Simulation summary

ordered In$_{0.5}$Ga$_{0.5}$VO$_{4}$ (space group No. 12) | HSE06 | enthalpy of formation: -2.17 eV/atom
HfNbNi (space group Ima2) | HSE06 (remark: doubtful: it includes the strain energy of another functional's geometry) | enthalpy of formation: -0.19 eV/atom
VAu3 (space group P4/mmm) | PET-MAD-S 1.6 (machine-learned potential) (remark: not the ground state) | enthalpy of formation: -0.01 eV/atom
W$_{3}$Se$_{4}$Te$_{2}$ (space group No. 164) | HSE06 (remark: doubtful: it includes the strain energy of another functional's geometry) | enthalpy of formation: -0.15 eV/atom
Co2NiAl3 (space group P4/mmm) | PBEsol | enthalpy of formation: -0.63 eV/atom
Cd$_{2}$SrO$_{3}$ (space group No. 164) | LDA | enthalpy of formation: -1.86 eV/atom
Y2Te3 (space group R-3c) | r2SCAN | enthalpy of formation: -1.67 eV/atom
LaSn3P4 (space group Pm-3m) | r2SCAN | enthalpy of formation: -0.33 eV/atom
ordered GaP$_{0.25}$Sb$_{0.75}$ (space group No. 38) | AM05 (remark: doubtful: it includes the strain energy of another functional's geometry) | enthalpy of formation: -0.15 eV/atom
Mg$_{2}$AlNO$_{2}$ (space group No. 36) | PBEsol | enthalpy of formation: -2.21 eV/atom
MnCoNiZn (space group No. 216) | r2SCAN | enthalpy of formation: -0.17 eV/atom
ordered Hg$_{0.25}$Cd$_{0.75}$S$_{0.5}$Se$_{0.5}$ (space group No. 160) | vdW-DF3-opt1 | enthalpy of formation: -0.42 eV/atom